[MACE-MPA-0 (machine-learned potential)] orthorhombic VCoO4 (Cmmm, orthorhombic): V/N = 10.3 A^3/atom
[DFT (PBEsol)] orthorhombic Sn2ScAuO6 (Pmm2, orthorhombic): V/N = 13.5 A^3/atom